{"formula": "Cr8Ni", "sg": "I4/mmm", "xc": "MACE-MPA-0 (machine-learned potential)", "formation energy [eV/atom]": 0.09}
{"formula": "tetragonal MgPbSe2", "sg": "P4/mmm, No. 123", "xc": "SevenNet-0 (machine-learned potential)", "formation energy [eV/atom]": -0.79}
{"formula": "tetragonal Cu3PSe4", "sg": "I-42m, No. 121", "xc": "PET-OMAD-S (machine-learned potential)", "formation energy [eV/atom]": -0.15}
{"formula": "tetragonal CuNi5Mn2", "sg": "I4/mmm, No. 139", "xc": "r2SCAN", "formation energy [eV/atom]": -0.17}
{"formula": "rhombohedral PtAgSn6", "sg": "R-3, No. 148", "xc": "MS-B86bl", "remark": "doubtful: it includes the strain energy of another functional's geometry", "formation energy [eV/atom]": -0.12}
{"formula": "TaCoSi", "sg": "P-42m", "xc": "r2SCAN+rVV10", "formation energy [eV/atom]": -0.25}
{"formula": "tetragonal Ni5Ag2Sn", "sg": "I4/mmm, No. 139", "xc": "PBEsol", "formation energy [eV/atom]": 0.02}
{"formula": "monoclinic K2Ge2H4ICl", "sg": "Pm, No. 6", "xc": "SevenNet-l3i5+D3(BJ) (machine-learned potential)", "remark": "doubtful: it relaxed to a cell whose proportions differ from the given one's by over 8%", "formation energy [eV/atom]": -0.44}
{"formula": "triclinic Ag2GeS3", "sg": "P1, No. 1", "lab value": "Ag2GeS3 (Cmc21): formation enthalpy = -198 kJ/mol (298 K, EMF)", "xc": "r2SCAN", "remark": "doubtful: it includes the strain energy of another functional's geometry", "formation energy [eV/atom]": -0.15}
{"formula": "monoclinic MnCo4Pd", "sg": "P2/m, No. 10", "xc": "SevenNet-0 (machine-learned potential)", "formation energy [eV/atom]": 0.02}
{"formula": "TaMo3Se8", "sg": "Imm2", "xc": "rev-vdW-DF2", "formation energy [eV/atom]": -0.71}
{"formula": "tetragonal Cu3NbS4", "sg": "I-42m, No. 121", "xc": "r2SCAN", "formation energy [eV/atom]": -0.67}
{"formula": "orthorhombic Cd2SnCuO4", "sg": "Imm2, No. 44", "xc": "LDA", "remark": "doubtful: it relaxed to a cell whose proportions differ from the given one's by over 8%", "formation energy [eV/atom]": -1.03}
{"formula": "tetragonal Mg4SnO5", "sg": "I4, No. 79", "xc": "SOGGA", "formation energy [eV/atom]": -2.26}
{"formula": "C16H4I4N4", "sg": "P-1", "xc": "r2SCAN+D3(BJ)-ATM", "formation energy [eV/atom]": 0.17}
{"formula": "Fe8GaP4", "sg": "I4/m", "xc": "MACE-MPA-0 (machine-learned potential)", "formation energy [eV/atom]": -0.28}
{"formula": "hexagonal RuNi3SiGe", "sg": "P-6m2, No. 187", "xc": "PBEsol", "formation energy [eV/atom]": -0.31}
{"formula": "rhombohedral BaLa2Fe", "sg": "R-3m, No. 166", "xc": "PBEsol", "formation energy [eV/atom]": 0.17}
{"formula": "tetragonal Ca2Ag8BiSb", "sg": "P-4m2, No. 115", "xc": "SG4", "remark": "doubtful: it includes the strain energy of another functional's geometry", "formation energy [eV/atom]": -0.24}
{"formula": "trigonal LaYSiN2O2", "sg": "P3m1, No. 156", "xc": "SevenNet-0 (machine-learned potential)", "formation energy [eV/atom]": -1.92}
{"formula": "monoclinic Pd3IrGe4", "sg": "C2/m, No. 12", "xc": "r2SCAN", "formation energy [eV/atom]": -0.28}
{"formula": "BaAs2F8", "sg": "C2/m", "xc": "PET-MAD-S 1.6+D3(BJ) (machine-learned potential)", "formation energy [eV/atom]": -2.80}
{"formula": "trigonal HfZr3Sb2As2", "sg": "P3m1, No. 156", "xc": "r2SCAN+SOC", "formation energy [eV/atom]": -1.09}
{"formula": "orthorhombic Li2GeTe3", "sg": "Imm2, No. 44", "xc": "PBEsol", "formation energy [eV/atom]": -0.46}